PBEsol on r2SCAN+rVV10 geometries gives a free-standing HfO$_2$ slab (parent phase: polar orthorhombic Pca21, orientation: (010), cation layers: 6) (P ∥ c, 1 HF(ads) per face, 26 Å² cell) (remark: not checked against measurements; the bare film is only metastable) an energy change from the bare film (per HF taken up, negative if favorable) of -2.312 eV. LDA on r2SCAN+rVV10 geometries gives an isolated slab with 6 metal-atom layers built from bulk non-polar Pbcn ZrO$_2$ in the (010) orientation (planes indexed using lattice constants 5.0, 5.6, 5.2 Å, after adsorption of 2 H$_2$O on each face of the 26 Å² cell) (remark: the same calculation in r2SCAN+rVV10 missed its lab check; the Pbcn crystal isn't quite a minimum; the bare film is only metastable; it may have no barrier to the lower form; only metastable) an energy change from the bare film (per H2O taken up, negative if favorable) of -2.469 eV. r2SCAN on r2SCAN+rVV10 geometries predicts that an isolated slab with 6 metal-atom layers built from bulk P42/nmc Hf$_{0.5}$Zr$_{0.5}$O$_2$ in the (110) orientation (orientation given in the axes of a 3.6 × 3.6 × 5.2 Å cell, Hf planes alternating with Zr planes, 1 H$_2$O per surface, in-plane cell area 26 Å²) (remark: the same calculation in r2SCAN+rVV10 missed its lab check; the bare film is only metastable; it may have no barrier to the lower form; only metastable) has an energy change from the bare film (per H2O taken up, negative if favorable) of -1.908 eV.